Computed values

With r2SCAN, we obtain for the (100) facet of Co2AgCu4 (C2/m, No. 12) (10.5 Å film) a density of states within about 0.2 eV of the Fermi level of 0.627 states/eV per atom, a spin polarisation near the Fermi level of -52.81 % and a largest spin moment on one atom of 2.004 μB.
With PBE, we obtain for the (001) surface of RuCoSi2 (P21) (9.1 Å film) a density of states within about 0.2 eV of the Fermi level of 0.480 states/eV per atom and a largest spin moment on one atom of 0.000 μB.
Calculations on La2Ni2In (P4/mbm) with PBE yield a density of states within about 0.2 eV of the Fermi level of 0.701 states/eV per atom.
With PBEsol, we obtain for PtPdGeSi (Pmn21, No. 31) a density of states within about 0.2 eV of the Fermi level of 0.270 states/eV per atom.
With r2SCAN, we obtain for ordered Hf0.5Zr0.25Ti0.25N (C2/m, No. 12) a density of states within about 0.2 eV of the Fermi level of 0.361 states/eV per atom.
With PBEsol, we obtain for the (10-10) facet of WMo2 (P-3m1, No. 164) (11.5 Å film) a density of states within about 0.2 eV of the Fermi level of 0.692 states/eV per atom.
Calculations on a (110) film of CrCo (about 9 Å thick ({100} on the underlying cubic axes), with Mn for the outermost Cr) with PBEsol (remark: doubtful) yield a density of states within about 0.2 eV of the Fermi level of 1.217 states/eV per atom, a spin polarisation near the Fermi level of -16.99 % and a largest spin moment on one atom of 2.927 μB.
Calculations on the (010) facet of CoNiGe2 (Pmc21, No. 26) (17.9 Å film) with rev-vdW-DF2 yield a density of states within about 0.2 eV of the Fermi level of 0.398 states/eV per atom.
Calculations on Ti2SiTe6 (C2/m, No. 12) with revPBE yield a density of states within about 0.2 eV of the Fermi level of 0.461 states/eV per atom.
Calculations on WC-type NbN (P-6m2) with AM05 yield a density of states within about 0.2 eV of the Fermi level of 0.117 states/eV per atom.
With PBE, we obtain for the (0001) facet of Pd2In3 (P-3m1, No. 164) (16.9 Å film) a density of states within about 0.2 eV of the Fermi level of 0.386 states/eV per atom.
Calculations on a (100) slab of Ag3Sn (about 7 Å thick, with Pd for the outermost Ag) with PBEsol (remark: doubtful) yield a density of states within about 0.2 eV of the Fermi level of 0.383 states/eV per atom.
With r2SCAN, we obtain for the (110) facet of Hf2Pd (I4/mmm, No. 139) (6.9 Å film) a density of states within about 0.2 eV of the Fermi level of 0.978 states/eV per atom.
With PBEsol, we obtain for the (110) surface of CdSe (Fm-3m) (6.0 Å film) a density of states within about 0.2 eV of the Fermi level of 0.354 states/eV per atom.
Calculations on the (110) facet of ordered Zr0.5Hf0.5N (P4/mmm, No. 123) (4.5 Å film) with PBE yield a density of states within about 0.2 eV of the Fermi level of 0.472 states/eV per atom.
Calculations on alpha-WSi2 with PBEsol yield a density of states within about 0.2 eV of the Fermi level of 0.084 states/eV per atom.
With WC, we obtain for the (111) surface of L12 Ni3Fe (Pm-3m) (8.1 Å film) a density of states within about 0.2 eV of the Fermi level of 0.830 states/eV per atom and a largest spin moment on one atom of 2.891 μB.
With WC, we obtain for full-Heusler MnNi2Sb a density of states within about 0.2 eV of the Fermi level of 0.552 states/eV per atom, a mean Fermi velocity of 4.540 10⁵ m/s, a spin polarisation near the Fermi level of -10.64 % and a largest spin moment on one atom of 3.456 μB.
Calculations on the (101) facet of CuO (P42/mmc, No. 131) (12.8 Å film) with PBE yield a density of states within about 0.2 eV of the Fermi level of 0.613 states/eV per atom.
With WC, we obtain for the (11-20) facet of ZrWC2 (P-6m2, No. 187) (6.1 Å film) (remark: doubtful) a density of states within about 0.2 eV of the Fermi level of 0.360 states/eV per atom.
With r2SCAN, we obtain for the (0001) surface of Pt2Sn3 (P63/mmc) (19.5 Å film) a density of states within about 0.2 eV of the Fermi level of 0.381 states/eV per atom.
Calculations on the (110) facet of Hf6C5 (C2/m, No. 12) (4.7 Å film) with PBEsol yield a density of states within about 0.2 eV of the Fermi level of 0.687 states/eV per atom.
Calculations on the (0001) facet of Fe2O3 (R-3c, No. 167) (8.9 Å film) with PBE (remark: doubtful) yield a density of states within about 0.2 eV of the Fermi level of 0.854 states/eV per atom and a spin polarisation near the Fermi level of -77.75 %.
Calculations on the (10-10) facet of Zr2AlN (P63/mmc, No. 194) (11.3 Å film) with PBE yield a density of states within about 0.2 eV of the Fermi level of 0.663 states/eV per atom.